MS0 gives monoclinic GeH2Cl2 [C2/m] (remark: doubtful) a hole mass (harmonic mean over directions) of 3.644 m_e. LDA predicts that C8H9NOS [P-1] (at 3 GPa) has a hole mass (harmonic mean over directions) of 2.220 m_e. MS1 predicts that orthorhombic ordered PbS0.25Se0.5Te0.25 [F222] (remark: doubtful) has a hole mass (harmonic mean over directions) of 0.103 m_e. PBEsol+D3(BJ) predicts that orthorhombic SiClF3 (chlorotrifluorosilane) [Cmc21] (under an applied pressure of 3 GPa) (remark: doubtful) has a hole mass (harmonic mean over directions) of 2.947 m_e. AK13 gives triclinic HgGe2O5 [P-1] (remark: doubtful) a hole mass (harmonic mean over directions) of 3.306 m_e. In experiments on unstrained ZnTe (phase not stated), the hole mass is 0.6 m_e (directional geometric average mass). PBEsol predicts that hexagonal ZnTe (zinc telluride) [P6422] (-2.4% (11-20) biaxial strain) has a hole mass (harmonic mean over directions) of 0.091 m_e, an energy relative to the unstrained cell of 9.967 meV/atom and a mean in-plane stress, positive in tension of -2.598 GPa. PBEsol predicts that monoclinic ZnNbVO6 [Cm] (uniaxial [100] strain of -2%) has a hole mass (harmonic mean over directions) of 1.427 m_e, an energy relative to the unstrained cell of 1.993 meV/atom and a uniaxial stress, positive in tension of -2.537 GPa. PBEsol predicts that tetragonal KTl2TaSe4 [I-42m] (at the lattice parameters of RbTl2TaSe4) has a hole mass (harmonic mean over directions) of 0.533 m_e, a shear modulus (Hill average) of 4.54 GPa, a Young's modulus (Hill average) of 12.53 GPa, an elastic constant C11 of 51.20 GPa and an elastic constant C12 of 7.62 GPa. PBEsol predicts that trigonal Pb5ZnSe3Te3 [P3m1] (remark: doubtful: the gap is so narrow that the bands may be inverted) has a hole mass (harmonic mean over directions) of 0.183 m_e. LDA (VWN) predicts that hexagonal Kr (krypton) [P63/mmc] (remark: doubtful) has a hole mass (harmonic mean over directions) of 2.892 m_e. PBEsol predicts that orthorhombic ordered In0.25Sc0.75N [Imm2] (at the lattice parameters of GaSc3N4) has a hole mass (harmonic mean over directions) of 0.517 m_e, a shear modulus (Hill average) of 51.14 GPa, a Young's modulus (Hill average) of 142.0 GPa, a Poisson's ratio (Hill average) of 0.388 and a longitudinal speed of sound in a polycrystal of 7.487 km/s. PBEsol gives cubic K2NaUBr6 [Fm-3m] (remark: doubtful: the gap is so narrow that the bands may be inverted) a hole mass (harmonic mean over directions) of 6.513 m_e. rev-vdW-DF2 gives monoclinic TiPtSn2S8 [P2/m] (remark: doubtful: the gap is so narrow that the bands may be inverted) a hole mass (harmonic mean over directions) of 0.604 m_e. PBEsol gives monoclinic Te2SeSO8 [Cm] (uniaxially strained by +1% along [010], zero transverse strain) (remark: doubtful) a hole mass (harmonic mean over directions) of 2.817 m_e. rVV10 gives triclinic C18H10Cl2O2S2 [P-1] (uniaxially strained by +1.5% along [100], zero transverse strain) (remark: doubtful) a hole mass (harmonic mean over directions) of 5.004 m_e. TASK gives H2CdF4 [C2/m] (at 2.5 GPa) a hole mass (harmonic mean over directions) of 3.054 m_e. HSE06+D3 gives monoclinic AgNCO [P21/m] (under an applied pressure of 4.5 GPa) (remark: doubtful) a hole mass (harmonic mean over directions) of 1.431 m_e. AM05 predicts that rhombohedral BaNiF6 (barium hexafluoronickelate(IV)) [R-3m] has a hole mass (harmonic mean over directions) of 5.001 m_e. LDA gives monoclinic C8H19AlCl2N2 [P21] (remark: doubtful) a hole mass (harmonic mean over directions) of 4.623 m_e. SCAN predicts that ZnHgS2 [P3m1] (at 2 GPa) has a hole mass (harmonic mean over directions) of 0.287 m_e. optB86b-vdW predicts that cubic PbTi2GeO6 [Fm-3m] (under an applied pressure of 8 GPa) has a hole mass (harmonic mean over directions) of 0.423 m_e. LDA predicts that monoclinic ordered Mo0.75W0.25O3 [Cm] (+2% (001) biaxial strain) (remark: doubtful) has a hole mass (harmonic mean over directions) of 1.778 m_e. r2SCAN gives rhombohedral Ba2AuN [R-3m] (remark: doubtful) a hole mass (harmonic mean over directions) of 0.545 m_e. SCAN gives Si3Ge4 [C2/m] (at 4 GPa) a hole mass (harmonic mean over directions) of 0.161 m_e.